Relaxed structures from a DFT study of an Al vacancy near the interface of pseudomorphic Al0.25Ga0.75N on GaN(0001)

They can include metastable forms and reference structures, such as a clean host or a free molecule. Learned potentials proposed many of the starting structures, and made any amorphous part.

A periodic cell (Al19Ga140N160, net moment 3 μB), relaxed in r2SCAN:
319
Lattice="12.7344 0 0 0 11.0283 0 0 0 25.7721" pbc="T T T"
N -0.001 1.841 0.716
N 3.183 1.839 0.669
N 6.366 1.842 0.711
N 9.55 1.839 0.669
N 1.589 4.595 0.715
N 4.777 4.595 0.711
N 7.956 4.595 0.711
N 11.143 4.595 0.715
N -0.001 7.353 0.67
N 3.183 7.355 0.715
N 6.366 7.353 0.669
N 9.55 7.355 0.715
N 1.592 10.109 0.715
N 4.773 10.109 0.715
N 7.96 10.109 0.715
N 11.14 10.109 0.715
Ga 1.596 0.923 1.34
Ga 4.77 0.923 1.338
Ga 7.963 0.923 1.338
Ga 11.136 0.923 1.34
Ga 3.183 3.671 1.338
Ga 6.366 3.677 1.349
Ga 9.549 3.671 1.338
Ga 1.586 6.437 1.34
Ga 4.78 6.436 1.338
Ga 7.953 6.436 1.338
Ga 11.147 6.437 1.34
Ga -0.001 9.185 1.34
Ga 6.366 9.185 1.339
Ga -0.001 3.677 1.351
Ga 3.183 9.191 1.351
Ga 9.55 9.191 1.351
N 1.593 0.921 3.295
N 4.773 0.921 3.294
N 7.96 0.921 3.294
N 11.139 0.921 3.295
N -0.001 3.677 3.302
N 3.183 3.675 3.294
N 6.366 3.677 3.301
N 9.549 3.675 3.294
N 1.589 6.435 3.295
N 4.776 6.435 3.293
N 7.956 6.435 3.293
N 11.143 6.435 3.295
N -0.001 9.189 3.295
N 3.183 9.191 3.302
N 6.366 9.189 3.294
N 9.55 9.191 3.302
Ga -0.001 1.838 3.932
Ga 3.183 1.839 3.935
Ga 6.366 1.838 3.931
Ga 9.55 1.839 3.935
Ga 1.592 4.596 3.932
Ga 4.774 4.596 3.931
Ga 7.959 4.596 3.931
Ga 11.141 4.596 3.932
Ga -0.001 7.353 3.936
Ga 3.183 7.352 3.932
Ga 6.366 7.353 3.934
Ga 9.55 7.352 3.932
Ga 1.59 10.11 3.932
Ga 4.775 10.111 3.931
Ga 7.957 10.111 3.931
Ga 11.143 10.11 3.932
N -0.001 1.839 5.886
N 3.183 1.839 5.888
N 6.366 1.839 5.886
N 9.55 1.839 5.888
N 1.591 4.596 5.886
N 4.774 4.596 5.886
N 7.958 4.596 5.886
N 11.141 4.596 5.886
N -0.001 7.353 5.889
N 3.183 7.353 5.886
N 6.366 7.353 5.888
N 9.55 7.353 5.886
N 1.59 10.11 5.887
N 4.775 10.11 5.886
N 7.958 10.11 5.886
N 11.142 10.11 5.887
Ga 1.59 0.919 6.523
Ga 4.775 0.92 6.523
Ga 7.957 0.92 6.523
Ga 11.142 0.919 6.523
Ga -0.001 3.677 6.523
Ga 3.183 3.678 6.523
Ga 6.366 3.677 6.523
Ga 9.55 3.678 6.523
Ga 1.591 6.434 6.524
Ga 4.774 6.434 6.523
Ga 7.959 6.434 6.523
Ga 11.141 6.434 6.524
Ga -0.001 9.191 6.524
Ga 3.183 9.191 6.523
Ga 6.366 9.192 6.522
Ga 9.55 9.191 6.523
N 1.59 0.919 8.476
N 4.775 0.919 8.476
N 7.958 0.919 8.476
N 11.143 0.919 8.476
N -0.001 3.676 8.479
N 3.182 3.677 8.477
N 6.366 3.677 8.479
N 9.55 3.678 8.477
N 1.591 6.434 8.477
N 4.774 6.434 8.477
N 7.959 6.434 8.477
N 11.142 6.434 8.477
N -0.001 9.191 8.478
N 3.182 9.191 8.479
N 6.366 9.192 8.475
N 9.55 9.191 8.479
Ga -0.001 1.837 9.115
Ga 3.182 1.838 9.11
Ga 6.366 1.837 9.114
Ga 9.551 1.838 9.11
Ga 1.591 4.597 9.115
Ga 4.773 4.597 9.114
Ga 7.959 4.597 9.114
Ga 11.141 4.597 9.115
Ga -0.001 7.353 9.114
Ga 3.182 7.352 9.115
Ga 6.366 7.354 9.111
Ga 9.551 7.352 9.115
Ga 1.59 10.11 9.116
Ga 4.776 10.11 9.114
Ga 7.957 10.11 9.114
Ga 11.143 10.11 9.116
N -0.001 1.836 11.071
N 3.181 1.838 11.06
N 6.366 1.836 11.07
N 9.552 1.838 11.061
N 1.592 4.597 11.069
N 4.772 4.598 11.07
N 7.961 4.598 11.071
N 11.14 4.598 11.069
N -0.001 7.352 11.067
N 3.181 7.351 11.07
N 6.366 7.356 11.062
N 9.551 7.351 11.07
N 1.588 10.111 11.071
N 4.777 10.11 11.069
N 7.956 10.111 11.069
N 11.145 10.111 11.071
Ga 1.592 0.92 11.71
Ga 4.77 0.92 11.705
Ga 7.963 0.92 11.705
Ga 11.141 0.92 11.71
Ga -0.001 3.676 11.699
Ga 3.181 3.673 11.705
Ga 6.366 3.677 11.693
Ga 9.552 3.673 11.705
Ga 1.59 6.434 11.712
Ga 4.777 6.438 11.706
Ga 7.956 6.438 11.706
Ga 11.143 6.434 11.712
Ga -0.001 9.188 11.711
Ga 3.182 9.191 11.7
Ga 6.366 9.191 11.711
Ga 9.55 9.191 11.7
N -0.001 3.676 13.646
N 6.366 3.677 13.649
N 3.182 9.191 13.646
N 9.55 9.191 13.646
N 1.621 0.936 13.67
N 4.738 0.939 13.66
N 7.995 0.939 13.66
N 11.112 0.936 13.67
N 3.181 3.636 13.66
N 9.552 3.636 13.66
N 1.561 6.449 13.672
N 11.171 6.45 13.672
N 4.809 6.458 13.661
N 7.923 6.457 13.661
N -0.001 9.152 13.671
N 6.366 9.161 13.672
Ga -0.001 1.839 14.286
Al 3.182 1.838 14.271
Ga 6.366 1.846 14.273
Al 9.551 1.838 14.272
Ga 1.593 4.592 14.288
Ga 4.78 4.594 14.275
Ga 7.952 4.594 14.273
Ga 11.14 4.592 14.287
Al -0.001 7.35 14.275
Ga 3.185 7.352 14.288
Al 6.366 7.357 14.272
Ga 9.547 7.352 14.288
Ga 1.591 10.108 14.286
Ga 4.772 10.114 14.288
Ga 7.96 10.115 14.288
Ga 11.142 10.108 14.286
N 6.367 1.634 16.177
N 3.173 1.833 16.169
N 9.561 1.833 16.169
N -0.001 1.872 16.244
N 1.547 4.574 16.244
N 11.187 4.575 16.244
N 4.601 4.698 16.178
N 8.135 4.7 16.177
N -0.001 7.35 16.17
N 3.171 7.401 16.244
N 6.366 7.367 16.169
N 9.561 7.402 16.245
N 1.616 10.093 16.244
N 4.731 10.081 16.245
N 8.001 10.082 16.245
N 11.117 10.093 16.244
Al 0 3.671 16.848
Ga 1.585 6.432 16.847
Ga 11.148 6.433 16.847
Ga -0.001 9.179 16.849
Al 3.171 9.193 16.848
Ga 6.366 9.198 16.849
Al 9.561 9.194 16.849
Ga 1.59 0.919 16.851
Ga 4.737 0.915 16.866
Ga 7.997 0.916 16.867
Ga 11.144 0.919 16.851
Ga 3.163 3.648 16.866
Ga 9.572 3.648 16.866
Ga 4.788 6.471 16.865
Ga 7.946 6.473 16.865
N -0.001 3.674 18.74
N 3.177 9.192 18.74
N 9.555 9.192 18.74
N 1.622 0.938 18.809
N 4.731 0.931 18.813
N 8.002 0.932 18.814
N 11.11 0.938 18.809
N 3.172 3.634 18.813
N 9.561 3.634 18.813
N 1.557 6.451 18.807
N 4.805 6.467 18.813
N 7.927 6.467 18.813
N 11.175 6.451 18.806
N -0.001 9.152 18.808
N 6.366 9.155 18.808
N 6.366 3.678 18.945
Ga -0.001 1.844 19.417
Al 3.179 1.837 19.421
Ga 6.366 1.817 19.397
Al 9.553 1.837 19.421
Ga 1.579 4.593 19.416
Ga 4.755 4.608 19.397
Ga 7.978 4.608 19.398
Ga 11.154 4.593 19.416
Al -0.001 7.352 19.41
Ga 3.175 7.364 19.415
Al 6.366 7.357 19.419
Ga 9.557 7.364 19.416
Ga 1.594 10.107 19.416
Ga 4.765 10.1 19.416
Ga 7.967 10.101 19.416
Ga 11.139 10.108 19.416
N 3.181 1.838 21.306
N 9.552 1.838 21.307
N -0.001 7.353 21.3
N 6.366 7.355 21.305
N -0.001 1.877 21.373
N 6.366 1.865 21.371
N 1.555 4.577 21.372
N 4.797 4.583 21.371
N 7.935 4.583 21.371
N 11.177 4.577 21.372
N 3.18 7.393 21.372
N 9.553 7.393 21.372
N 1.623 10.091 21.373
N 4.74 10.088 21.373
N 7.992 10.088 21.373
N 11.11 10.091 21.373
Ga 1.596 0.923 21.979
Ga 4.766 0.921 21.977
Ga 7.966 0.921 21.977
Ga 11.137 0.923 21.979
Al -0.001 3.676 21.979
Ga 3.18 3.67 21.977
Al 6.366 3.677 21.954
Ga 9.553 3.67 21.977
Ga 1.583 6.438 21.977
Ga 4.779 6.441 21.976
Ga 7.954 6.441 21.976
Ga 11.149 6.438 21.977
Ga -0.001 9.182 21.977
Al 3.181 9.191 21.978
Ga 6.366 9.184 21.979
Al 9.552 9.191 21.979
N 1.625 0.94 23.934
N 4.739 0.939 23.932
N 7.993 0.94 23.932
N 11.107 0.939 23.934
N 3.182 3.636 23.932
N 9.55 3.636 23.932
N -0.001 3.677 23.87
N 6.366 3.677 23.855
N 1.556 6.454 23.932
N 4.809 6.455 23.932
N 7.923 6.455 23.932
N 11.177 6.454 23.932
N -0.001 9.15 23.932
N 3.182 9.191 23.87
N 6.366 9.152 23.933
N 9.55 9.191 23.87
Ga -0.001 1.843 24.537
Al 3.182 1.839 24.544
Ga 6.366 1.846 24.53
Al 9.55 1.839 24.544
Ga 1.587 4.594 24.535
Ga 4.78 4.593 24.53
Ga 7.952 4.593 24.53
Ga 11.145 4.594 24.535
Al -0.001 7.353 24.544
Ga 3.182 7.357 24.535
Al 6.366 7.353 24.543
Ga 9.55 7.357 24.535
Ga 1.594 10.107 24.536
Ga 4.77 10.108 24.536
Ga 7.962 10.108 24.536
Ga 11.138 10.107 24.536

A periodic cell (Al19Ga140N160, charge +1, net moment 4 μB), relaxed in r2SCAN:
319
Lattice="12.7344 0 0 0 11.0283 0 0 0 25.7721" pbc="T T T"
N -0.001 1.841 0.718
N 3.183 1.839 0.673
N 6.366 1.841 0.716
N 9.55 1.839 0.673
N 1.589 4.595 0.718
N 4.777 4.595 0.716
N 7.956 4.595 0.716
N 11.143 4.595 0.718
N -0.001 7.353 0.672
N 3.183 7.355 0.718
N 6.366 7.353 0.673
N 9.55 7.355 0.718
N 1.592 10.109 0.717
N 4.773 10.109 0.718
N 7.96 10.109 0.718
N 11.14 10.109 0.717
Ga 1.596 0.923 1.344
Ga 4.769 0.923 1.344
Ga 7.963 0.923 1.344
Ga 11.136 0.923 1.344
Ga 3.183 3.671 1.344
Ga 9.549 3.671 1.344
Ga 1.585 6.437 1.345
Ga 4.779 6.437 1.344
Ga 7.953 6.437 1.344
Ga 11.147 6.437 1.345
Ga -0.001 9.185 1.344
Ga 6.366 9.185 1.345
Ga -0.001 3.677 1.356
Ga 6.366 3.677 1.356
Ga 3.182 9.191 1.356
Ga 9.55 9.191 1.356
N 1.593 0.921 3.297
N 4.773 0.921 3.297
N 7.959 0.921 3.297
N 11.139 0.921 3.297
N 3.183 3.675 3.297
N 6.366 3.677 3.305
N 9.549 3.675 3.297
N 12.733 3.677 3.305
N 1.589 6.435 3.297
N 4.776 6.435 3.297
N 7.956 6.435 3.297
N 11.143 6.435 3.297
N -0.001 9.189 3.297
N 3.182 9.191 3.305
N 6.366 9.189 3.298
N 9.55 9.191 3.305
Ga -0.001 1.838 3.933
Ga 3.183 1.839 3.937
Ga 6.366 1.838 3.934
Ga 9.55 1.839 3.937
Ga 1.592 4.596 3.933
Ga 4.774 4.596 3.934
Ga 7.959 4.596 3.934
Ga 11.141 4.596 3.933
Ga -0.001 7.353 3.937
Ga 3.183 7.352 3.934
Ga 6.366 7.353 3.937
Ga 9.55 7.352 3.934
Ga 1.59 10.11 3.933
Ga 4.775 10.111 3.933
Ga 7.957 10.111 3.933
Ga 11.143 10.11 3.933
N -0.001 1.839 5.887
N 3.183 1.839 5.891
N 6.366 1.839 5.889
N 9.55 1.839 5.891
N 1.591 4.596 5.888
N 4.774 4.596 5.889
N 7.958 4.596 5.889
N 11.141 4.596 5.888
N -0.001 7.353 5.889
N 3.183 7.353 5.888
N 6.366 7.353 5.891
N 9.55 7.353 5.888
N 1.59 10.11 5.888
N 4.774 10.111 5.888
N 7.958 10.111 5.888
N 11.142 10.11 5.888
Ga 1.59 0.919 6.521
Ga 4.775 0.92 6.522
Ga 7.957 0.92 6.522
Ga 11.142 0.919 6.521
Ga -0.001 3.676 6.52
Ga 3.182 3.678 6.522
Ga 6.366 3.677 6.522
Ga 9.55 3.678 6.522
Ga 1.59 6.434 6.521
Ga 4.773 6.434 6.522
Ga 7.959 6.434 6.522
Ga 11.142 6.434 6.521
Ga -0.001 9.191 6.522
Ga 3.182 9.191 6.521
Ga 6.366 9.192 6.52
Ga 9.55 9.191 6.521
N 1.589 0.919 8.476
N 4.775 0.92 8.479
N 7.957 0.92 8.479
N 11.143 0.919 8.476
N 3.182 3.678 8.479
N 6.366 3.677 8.483
N 9.549 3.678 8.479
N 12.733 3.676 8.479
N 1.59 6.434 8.477
N 4.773 6.434 8.479
N 7.959 6.434 8.479
N 11.142 6.434 8.477
N -0.001 9.191 8.478
N 3.182 9.191 8.479
N 6.366 9.192 8.475
N 9.55 9.191 8.479
Ga -0.001 1.837 9.109
Ga 3.18 1.838 9.103
Ga 6.366 1.837 9.109
Ga 9.552 1.838 9.103
Ga 1.59 4.598 9.107
Ga 4.773 4.597 9.109
Ga 7.959 4.597 9.109
Ga 11.142 4.598 9.107
Ga -0.001 7.354 9.108
Ga 3.18 7.353 9.108
Ga 6.366 7.355 9.103
Ga 9.552 7.353 9.108
Ga 1.589 10.111 9.11
Ga 4.775 10.109 9.107
Ga 7.957 10.109 9.107
Ga 11.143 10.111 9.11
N -0.001 1.836 11.069
N 3.179 1.837 11.058
N 6.366 1.837 11.075
N 9.553 1.837 11.058
N 1.591 4.598 11.066
N 4.772 4.598 11.075
N 7.96 4.598 11.075
N 11.141 4.598 11.066
N -0.001 7.353 11.065
N 3.179 7.352 11.067
N 6.366 7.357 11.059
N 9.553 7.352 11.067
N 1.587 10.111 11.069
N 4.776 10.109 11.067
N 7.956 10.109 11.067
N 11.145 10.111 11.069
Ga 1.59 0.919 11.702
Ga 4.765 0.917 11.691
Ga 7.967 0.917 11.691
Ga 11.142 0.919 11.702
Ga -0.001 3.676 11.689
Ga 3.175 3.672 11.691
Ga 6.366 3.677 11.681
Ga 9.557 3.672 11.691
Ga 1.588 6.435 11.702
Ga 4.775 6.444 11.691
Ga 7.957 6.444 11.691
Ga 11.144 6.435 11.702
Ga -0.001 9.188 11.703
Ga 3.18 9.191 11.689
Ga 6.366 9.192 11.701
Ga 9.552 9.191 11.689
N 12.733 3.675 13.641
N 3.18 9.192 13.641
N 9.552 9.192 13.641
N 1.62 0.937 13.667
N 4.734 0.935 13.654
N 7.997 0.936 13.655
N 11.112 0.936 13.667
N 3.176 3.635 13.654
N 9.556 3.635 13.654
N 6.366 3.678 13.665
N 1.56 6.45 13.667
N 4.807 6.462 13.655
N 7.925 6.462 13.655
N 11.172 6.45 13.667
N 6.366 9.16 13.668
N 12.733 9.153 13.667
Ga 6.366 1.83 14.231
Ga 4.766 4.602 14.231
Ga 7.966 4.601 14.231
Ga -0.001 1.838 14.277
Al 3.178 1.837 14.261
Al 9.554 1.837 14.261
Ga 1.587 4.595 14.274
Ga 11.144 4.595 14.274
Al -0.001 7.352 14.267
Ga 3.179 7.356 14.274
Al 6.366 7.358 14.261
Ga 9.553 7.356 14.274
Ga 1.588 10.109 14.278
Ga 4.77 10.109 14.274
Ga 7.962 10.109 14.274
Ga 11.144 10.109 14.278
N 6.366 1.569 16.152
N 3.174 1.834 16.165
N 9.559 1.834 16.165
N -0.001 1.875 16.239
N 1.544 4.58 16.236
N 11.189 4.579 16.237
N 4.542 4.732 16.152
N 8.191 4.731 16.152
N -0.001 7.353 16.165
N 3.167 7.402 16.237
N 6.366 7.363 16.165
N 9.565 7.402 16.237
N 1.615 10.094 16.239
N 4.732 10.075 16.238
N 8 10.076 16.238
N 11.117 10.094 16.239
Ga 1.582 0.915 16.85
Ga 11.15 0.915 16.85
Al -0.001 3.67 16.845
Ga 1.579 6.437 16.846
Ga 11.153 6.437 16.846
Ga -0.001 9.181 16.847
Al 3.165 9.194 16.845
Ga 6.366 9.198 16.849
Al 9.567 9.194 16.845
Ga 4.711 0.893 16.872
Ga 8.022 0.893 16.872
Ga 3.128 3.638 16.872
Ga 9.604 3.638 16.872
Ga 4.778 6.504 16.871
Ga 7.954 6.504 16.871
N -0.001 3.674 18.735
N 3.177 9.193 18.735
N 9.554 9.192 18.735
N 1.623 0.94 18.805
N 4.731 0.932 18.812
N 8.001 0.932 18.812
N 11.109 0.939 18.805
N 3.172 3.634 18.812
N 9.56 3.634 18.812
N 1.557 6.451 18.803
N 4.805 6.466 18.811
N 7.927 6.466 18.811
N 11.175 6.452 18.803
N -0.001 9.153 18.804
N 6.366 9.154 18.805
N 6.366 3.677 19.009
Ga -0.001 1.844 19.42
Al 3.176 1.835 19.428
Ga 6.366 1.789 19.424
Al 9.557 1.835 19.428
Ga 1.573 4.596 19.422
Ga 4.731 4.622 19.424
Ga 8.002 4.622 19.424
Ga 11.16 4.596 19.422
Al -0.001 7.355 19.413
Ga 3.169 7.368 19.422
Al 6.366 7.359 19.427
Ga 9.563 7.368 19.422
Ga 1.592 10.108 19.418
Ga 4.763 10.094 19.423
Ga 7.97 10.094 19.423
Ga 11.14 10.108 19.418
N 3.181 1.838 21.308
N 9.551 1.838 21.308
N -0.001 7.353 21.299
N 6.366 7.355 21.307
N -0.001 1.877 21.372
N 6.366 1.866 21.379
N 1.556 4.577 21.372
N 4.798 4.583 21.379
N 7.934 4.583 21.378
N 11.176 4.577 21.372
N 3.18 7.393 21.372
N 9.552 7.392 21.372
N 1.623 10.092 21.371
N 4.74 10.089 21.372
N 7.992 10.089 21.372
N 11.11 10.091 21.371
Ga 1.594 0.922 21.985
Ga 4.761 0.918 21.989
Ga 7.971 0.918 21.989
Ga 11.138 0.922 21.985
Al -0.001 3.676 21.985
Ga 3.174 3.667 21.989
Al 6.366 3.677 21.972
Ga 9.558 3.667 21.989
Ga 1.582 6.439 21.983
Ga 4.778 6.447 21.988
Ga 7.954 6.446 21.988
Ga 11.151 6.439 21.983
Ga -0.001 9.182 21.982
Al 3.179 9.192 21.984
Ga 6.366 9.186 21.987
Al 9.553 9.192 21.984
N 1.625 0.94 23.935
N 4.739 0.939 23.936
N 7.993 0.94 23.936
N 11.107 0.94 23.935
N 3.182 3.637 23.936
N 9.55 3.637 23.936
N 6.366 3.677 23.863
N 12.733 3.677 23.872
N 1.556 6.454 23.933
N 4.809 6.455 23.936
N 7.923 6.455 23.936
N 11.177 6.454 23.933
N -0.001 9.15 23.933
N 3.182 9.191 23.871
N 6.366 9.152 23.935
N 9.55 9.191 23.871
Ga -0.001 1.843 24.543
Ga 6.366 1.845 24.541
Ga 1.585 4.595 24.543
Ga 4.779 4.593 24.54
Ga 7.953 4.593 24.54
Ga 11.147 4.595 24.543
Al -0.001 7.354 24.549
Ga 3.181 7.358 24.543
Ga 9.552 7.358 24.543
Ga 1.594 10.107 24.542
Ga 4.769 10.107 24.544
Ga 7.963 10.107 24.544
Ga 11.138 10.107 24.542
Al 3.181 1.838 24.551
Al 9.551 1.838 24.551
Al 6.366 7.354 24.551

A periodic cell (Al19Ga140N160, charge +4, net moment 1 μB), relaxed in r2SCAN:
319
Lattice="12.7344 0 0 0 11.0283 0 0 0 25.7721" pbc="T T T"
N 3.177 1.846 0.671
N 9.539 1.845 0.672
N 12.725 1.847 0.723
N 6.358 1.851 0.715
N 1.583 4.601 0.722
N 4.771 4.601 0.716
N 7.946 4.601 0.717
N 11.134 4.602 0.724
N 3.176 7.362 0.723
N 6.358 7.361 0.677
N 9.54 7.362 0.724
N 12.725 7.36 0.677
N 1.585 10.116 0.724
N 4.765 10.12 0.72
N 7.951 10.12 0.719
N 11.131 10.116 0.722
Ga 1.59 0.93 1.354
Ga 4.761 0.932 1.356
Ga 7.954 0.931 1.357
Ga 11.127 0.929 1.355
Ga 3.176 3.676 1.354
Ga 6.358 3.683 1.369
Ga 9.54 3.676 1.355
Ga 12.726 3.683 1.367
Ga 1.578 6.444 1.355
Ga 4.772 6.443 1.356
Ga 7.944 6.443 1.355
Ga 11.139 6.444 1.357
Ga 3.176 9.198 1.367
Ga 6.358 9.194 1.355
Ga 9.541 9.2 1.367
Ga 12.726 9.191 1.356
N 1.59 0.924 3.304
N 4.77 0.924 3.305
N 7.954 0.924 3.305
N 11.135 0.924 3.304
N 3.18 3.677 3.304
N 6.362 3.678 3.313
N 9.544 3.677 3.304
N 12.73 3.68 3.311
N 1.586 6.437 3.303
N 4.772 6.436 3.304
N 7.952 6.436 3.304
N 11.139 6.438 3.304
N 3.18 9.194 3.312
N 6.362 9.192 3.304
N 9.544 9.194 3.311
N 12.73 9.191 3.304
Ga 3.18 1.841 3.944
Ga 6.362 1.84 3.943
Ga 9.546 1.841 3.943
Ga 12.731 1.84 3.937
Ga 1.589 4.599 3.938
Ga 4.77 4.598 3.941
Ga 7.955 4.598 3.941
Ga 11.138 4.598 3.937
Ga 3.179 7.354 3.938
Ga 6.362 7.355 3.941
Ga 9.546 7.354 3.937
Ga 12.731 7.355 3.942
Ga 1.587 10.113 3.938
Ga 4.771 10.113 3.941
Ga 7.953 10.113 3.94
Ga 11.139 10.112 3.937
N 0.001 1.837 5.894
N 3.185 1.836 5.902
N 6.366 1.837 5.905
N 9.549 1.836 5.901
N 1.593 4.595 5.895
N 4.776 4.593 5.901
N 7.957 4.594 5.9
N 11.143 4.594 5.894
N 3.183 7.35 5.896
N 0.001 7.35 5.897
N 6.365 7.351 5.897
N 9.55 7.35 5.894
N 1.592 10.108 5.895
N 4.774 10.109 5.902
N 7.957 10.109 5.899
N 11.143 10.107 5.893
Ga 1.59 0.916 6.519
Ga 4.774 0.917 6.526
Ga 7.958 0.917 6.523
Ga 11.145 0.916 6.515
Ga 0.002 3.675 6.518
Ga 3.182 3.676 6.52
Ga 6.367 3.675 6.524
Ga 9.553 3.676 6.516
Ga 1.592 6.431 6.522
Ga 4.774 6.433 6.519
Ga 7.959 6.434 6.518
Ga 11.143 6.432 6.516
Ga 0 9.188 6.518
Ga 3.181 9.186 6.52
Ga 6.366 9.187 6.519
Ga 9.553 9.188 6.515
N 1.595 0.911 8.485
N 4.778 0.913 8.504
N 7.96 0.912 8.499
N 11.15 0.912 8.479
N 0.007 3.671 8.485
N 3.186 3.672 8.487
N 6.37 3.669 8.504
N 9.558 3.673 8.482
N 1.597 6.426 8.488
N 4.777 6.427 8.486
N 7.961 6.431 8.485
N 11.148 6.429 8.48
N 0.004 9.184 8.482
N 3.185 9.18 8.489
N 6.368 9.18 8.487
N 9.556 9.184 8.482
Ga 0.005 1.832 9.097
Ga 3.178 1.837 9.095
Ga 6.37 1.83 9.102
Ga 9.565 1.834 9.083
Ga 1.596 4.591 9.105
Ga 4.77 4.594 9.096
Ga 7.973 4.596 9.09
Ga 11.152 4.593 9.094
Ga 0.005 7.347 9.098
Ga 3.187 7.341 9.108
Ga 6.367 7.341 9.101
Ga 9.559 7.345 9.095
Ga 1.593 10.102 9.101
Ga 4.776 10.093 9.095
Ga 7.963 10.092 9.089
Ga 11.15 10.103 9.096
N 0.009 1.828 11.07
N 3.178 1.837 11.075
N 6.374 1.825 11.133
N 9.571 1.83 11.057
N 1.608 4.586 11.082
N 4.774 4.59 11.079
N 7.981 4.597 11.07
N 11.156 4.59 11.065
N 0.01 7.343 11.066
N 3.195 7.331 11.087
N 6.364 7.336 11.079
N 9.563 7.34 11.067
N 1.597 10.099 11.075
N 4.779 10.087 11.077
N 7.963 10.083 11.07
N 11.153 10.101 11.068
Ga 4.74 0.887 11.633
Ga 8.009 0.885 11.623
Ga 6.38 3.71 11.623
Ga 1.589 0.904 11.687
Ga 11.16 0.906 11.681
Ga 0.011 3.667 11.674
Ga 3.19 3.671 11.701
Ga 9.575 3.668 11.668
Ga 1.593 6.425 11.693
Ga 4.78 6.419 11.711
Ga 7.971 6.44 11.679
Ga 11.156 6.425 11.684
Ga 0.006 9.176 11.687
Ga 3.178 9.168 11.682
Ga 6.37 9.169 11.686
Ga 9.57 9.174 11.671
N 9.574 3.626 13.645
N 0.018 3.666 13.639
N 9.56 9.181 13.638
N 1.631 0.921 13.666
N 4.74 0.914 13.682
N 8.016 0.909 13.667
N 11.121 0.926 13.66
N 3.213 3.632 13.705
N 6.396 3.675 13.655
N 1.568 6.44 13.671
N 4.819 6.396 13.723
N 11.182 6.441 13.662
N 7.935 6.451 13.657
N 0.005 9.144 13.664
N 6.368 9.134 13.674
N 3.19 9.164 13.652
Ga 6.383 1.813 13.825
Ga 0.008 1.83 14.247
Al 3.171 1.829 14.246
Al 9.577 1.838 14.226
Ga 8 4.596 14.21
Ga 4.776 10.072 14.248
Ga 7.967 10.071 14.238
Ga 4.813 4.542 14.298
Ga 1.597 4.593 14.257
Ga 11.164 4.591 14.251
Al 0.006 7.344 14.254
Ga 3.187 7.322 14.272
Al 6.375 7.329 14.264
Ga 9.567 7.342 14.251
Ga 1.591 10.09 14.259
Ga 11.155 10.1 14.256
N 9.564 1.851 16.14
N 8.188 4.728 16.136
N 3.149 1.837 16.157
N -0.001 1.88 16.221
N 1.564 4.579 16.23
N 11.197 4.579 16.224
N 0.005 7.347 16.159
N 3.199 7.338 16.245
N 6.362 7.348 16.177
N 9.568 7.393 16.225
N 1.623 10.074 16.232
N 4.738 10.065 16.228
N 7.984 10.071 16.22
N 11.113 10.096 16.23
N 4.896 4.476 16.414
Ga 1.527 0.886 16.847
Ga 11.189 0.909 16.841
Ga 9.609 3.665 16.845
Al 12.733 3.676 16.833
Ga 11.16 6.434 16.834
Ga 7.964 6.496 16.847
Al 3.147 9.134 16.838
Al 9.586 9.164 16.83
Ga 12.728 9.168 16.842
Ga 4.442 0.744 16.941
Ga 8.277 0.753 16.922
Ga 3.064 3.623 16.9
Ga 1.573 6.433 16.853
Ga 4.798 6.476 16.912
Ga 6.362 9.177 16.864
N 5.745 3.562 17.043
N 5.929 3.626 18.302
N 12.713 3.678 18.721
N 3.162 9.206 18.722
N 9.532 9.221 18.716
N 1.6 0.944 18.792
N 4.699 0.929 18.792
N 7.973 0.967 18.765
N 11.085 0.956 18.787
N 3.112 3.641 18.815
N 9.537 3.646 18.788
N 1.537 6.463 18.803
N 4.779 6.509 18.833
N 7.906 6.483 18.794
N 11.158 6.464 18.793
N 6.354 9.165 18.803
N 12.715 9.165 18.794
Ga 6.33 1.805 19.345
Al 9.556 1.861 19.439
Ga 12.714 1.855 19.431
Ga 1.524 4.62 19.444
Ga 11.18 4.619 19.43
Ga 4.625 4.694 19.43
Ga 3.131 7.395 19.446
Ga 9.575 7.413 19.43
Al 12.717 7.372 19.42
Ga 1.57 10.114 19.429
Ga 7.947 10.087 19.445
Ga 11.133 10.124 19.425
Al 3.124 1.851 19.451
Ga 8.197 4.763 19.502
Al 6.347 7.375 19.451
Ga 4.743 10.069 19.452
N 3.163 1.85 21.304
N 6.349 1.919 21.269
N 9.534 1.853 21.295
N 4.793 4.593 21.331
N 7.912 4.596 21.348
N 6.354 7.374 21.311
N 12.716 7.365 21.296
N 12.717 1.889 21.367
N 1.538 4.591 21.374
N 11.157 4.589 21.364
N 3.164 7.408 21.377
N 9.534 7.409 21.363
N 1.608 10.103 21.366
N 4.727 10.107 21.372
N 7.974 10.115 21.364
N 11.094 10.105 21.362
Ga 1.574 0.928 22.004
Ga 4.749 0.944 21.982
Ga 7.948 0.948 21.981
Ga 11.126 0.929 22
Ga 3.157 3.68 21.999
Al 6.343 3.696 21.964
Ga 9.557 3.667 22.014
Al 12.719 3.685 22.002
Ga 1.562 6.455 22.005
Ga 4.763 6.464 22.002
Ga 7.934 6.484 22.018
Ga 11.139 6.455 22.001
Al 3.16 9.207 22.005
Ga 6.35 9.204 22.011
Al 9.541 9.212 21.998
Ga 12.719 9.193 21.997
N 6.355 3.688 23.838
N 1.613 0.951 23.936
N 4.736 0.957 23.914
N 7.973 0.958 23.913
N 11.092 0.951 23.933
N 9.535 3.649 23.934
N 3.173 3.65 23.928
N 12.719 3.687 23.875
N 1.544 6.465 23.938
N 4.798 6.463 23.931
N 7.912 6.463 23.938
N 11.163 6.465 23.934
N 3.172 9.205 23.877
N 6.355 9.164 23.938
N 9.535 9.204 23.87
N 12.72 9.162 23.933
Al 3.172 1.85 24.556
Al 9.536 1.847 24.56
Ga 6.354 1.86 24.552
Ga 12.721 1.854 24.559
Ga 1.574 4.605 24.558
Ga 4.769 4.603 24.552
Ga 7.937 4.602 24.555
Ga 11.137 4.607 24.561
Ga 3.17 7.37 24.559
Al 6.352 7.365 24.567
Ga 9.542 7.372 24.561
Al 12.722 7.365 24.564
Ga 1.582 10.117 24.56
Ga 4.758 10.123 24.556
Ga 7.951 10.123 24.555
Ga 11.127 10.117 24.558
